- Ba4N2Br (R-3m, no. 166): r²SCAN+rVV10 density 4.96 g/cm³, energy above competing phases 3 meV/atom, cohesive energy 3.98 eV/atom, states at Fermi level 0.29 per eV per atom
- PbGe7O16 (Cmmm, no. 65): r2SCAN density 6.82 g/cm³, energy above competing phases 50 meV/atom, cohesive energy 4.81 eV/atom